DFT-HSE06 run on CrMn2Si (Fm-3m, no. 225), Co dopant on a Mn site, 1 in 16 finished: average DOS within approximately ±0.4 eV of the Fermi level = 0.283 states/eV per atom